Calculated properties

r2SCAN meta-GGA gives Tb2Mn3Si5 in P4/mnc, tetragonal a states at the Fermi level per eV per atom of its element (Tb 5d) of 0.38, a states at the Fermi level per eV per atom of its element (Mn 3d) of 0.69 and a states at the Fermi level per eV per atom of its element (Si 3p) of 0.14.

r2SCAN+U predicts that Sr3Ti2NbO9 in P-3m1, trigonal has a states at the Fermi level per eV per atom of its element (Sr 4d) of 0.029, a states at the Fermi level per eV per atom of its element (Ti 3d) of 0.97, a states at the Fermi level per eV per atom of its element (Nb 4d) of 0.89 and a states at the Fermi level per eV per atom of its element (O 2p) of 0.024.

r2SCAN meta-GGA predicts that Pd6In2Sb in P-62m, hexagonal has a states at the Fermi level per eV per atom of its element (Pd 4d) of 0.23, a states at the Fermi level per eV per atom of its element (In 5s) of 0.11, a states at the Fermi level per eV per atom of its element (In 5p) of 0.32, a states at the Fermi level per eV per atom of its element (Sb 5s) of 0.077 and a states at the Fermi level per eV per atom of its element (Sb 5p) of 0.47.

r2SCAN meta-GGA gives Fe2Pt9Ga in P4/mmm, tetragonal a states at the Fermi level per eV per atom of its element (Fe 3d) of 0.32, a states at the Fermi level per eV per atom of its element (Pt 5d) of 0.77, a states at the Fermi level per eV per atom of its element (Ga 4s) of 0.048 and a states at the Fermi level per eV per atom of its element (Ga 4p) of 0.084.

r2SCAN meta-GGA gives Cu11Al9 in C2/m, monoclinic a states at the Fermi level per eV per atom of its element (Cu 3d) of 0.072 and a states at the Fermi level per eV per atom of its element (Al 3p) of 0.27.

r2SCAN meta-GGA gives KMn5Se8 in C2/m, monoclinic a states at the Fermi level per eV per atom of its element (Mn 3d) of 0.30 and a states at the Fermi level per eV per atom of its element (Se 4p) of 0.53.

r2SCAN meta-GGA predicts that ZrTa2P in Cmcm, orthorhombic has a states at the Fermi level per eV per atom of its element (Zr 4d) of 0.43, a states at the Fermi level per eV per atom of its element (Ta 5d) of 0.53 and a states at the Fermi level per eV per atom of its element (P 3p) of 0.034.

r2SCAN+U predicts that Pu3F8 in Pm-3m has a states at the Fermi level per eV per atom of its element (Pu 6d) of 0.039, a states at the Fermi level per eV per atom of its element (Pu 5f) of 2.66 and a states at the Fermi level per eV per atom of its element (F 2p) of 0.017.

r2SCAN meta-GGA predicts that HfAg9 in C2/m has a states at the Fermi level per eV per atom of its element (Hf 5d) of 1.37 and a states at the Fermi level per eV per atom of its element (Ag 4d) of 0.051.

r2SCAN meta-GGA gives Y6GaP2Se3 in C2/m, monoclinic a states at the Fermi level per eV per atom of its element (Y 4d) of 0.41, a states at the Fermi level per eV per atom of its element (Ga 4s) of 0.003, a states at the Fermi level per eV per atom of its element (Ga 4p) of 0.35, a states at the Fermi level per eV per atom of its element (P 3p) of 0.054 and a states at the Fermi level per eV per atom of its element (Se 4p) of 0.056.

r2SCAN meta-GGA gives Pd4Zn in R-3m a states at the Fermi level per eV per atom of its element (Pd 4d) of 0.78 and a states at the Fermi level per eV per atom of its element (Zn 3d) of 0.007.

r2SCAN+rVV10 predicts that NiCrTe4 in P2/m, monoclinic has a states at the Fermi level per eV per atom of its element (Ni 3d) of 0.23, a states at the Fermi level per eV per atom of its element (Cr 3d) of 0.15, a states at the Fermi level per eV per atom of its element (Te 5s) of 0.009 and a states at the Fermi level per eV per atom of its element (Te 5p) of 0.38.

r2SCAN meta-GGA gives Y8Ru3Pt2 in Cmmm a states at the Fermi level per eV per atom of its element (Y 4d) of 0.54, a states at the Fermi level per eV per atom of its element (Ru 4d) of 0.22 and a states at the Fermi level per eV per atom of its element (Pt 5d) of 0.060.

r2SCAN meta-GGA predicts that BaCoSi2 in R-3m has a states at the Fermi level per eV per atom of its element (Ba 5d) of 0.59, a states at the Fermi level per eV per atom of its element (Co 3d) of 0.40 and a states at the Fermi level per eV per atom of its element (Si 3p) of 0.23.

r2SCAN+rVV10 gives La4SeBr5 in C2/m, monoclinic a states at the Fermi level per eV per atom of its element (La 5d) of 0.47, a states at the Fermi level per eV per atom of its element (La 4f) of 0.10, a states at the Fermi level per eV per atom of its element (Se 4p) of 0.019 and a states at the Fermi level per eV per atom of its element (Br 4p) of 0.020.

r2SCAN meta-GGA predicts that LaRuAl in Pnma, orthorhombic has a states at the Fermi level per eV per atom of its element (La 5d) of 0.53, a states at the Fermi level per eV per atom of its element (La 4f) of 0.077, a states at the Fermi level per eV per atom of its element (Ru 4d) of 0.61 and a states at the Fermi level per eV per atom of its element (Al 3p) of 0.42.